Computed values

[PBEsol] Pb2HfZrO6 (P4/mmm) (remark: without LO-TO splitting): highest phonon wavenumber at q = 0 (without LO–TO splitting) = 764 cm-1